First-principles data

[DFT (PBEsol)] Fe2PtAl3 [P4/mmm]: length of lattice vector a = 2.909 Å, cell parameter along the c axis = 8.714 Å, ρ = 8.732 g/cm^3, mean distance to the closest neighbouring atom = 2.476 Å, average distance between Fe and its 14 nearest neighbours = 2.648 Å
[DFT (PBEsol)] Ag5Ca6Ir [#12], Pt at the Ag position (next to 8 Ca), 1 in 15: electronic density of states near the Fermi level (within about 0.4 eV) = 0.534 states/eV per atom
[DFT (PBEsol)] Si9C [I-4], neutral Si vacancy (site 1 of 3), 30-atom cell, Si-rich: E_f = 3.0 eV
[r²SCAN+D3(BJ)] ordered Ge2Sn0.5Si0.5N4 [#160] (remark: doubtful: it includes the strain energy of another functional's geometry): enthalpy of formation = -0.2 eV per atom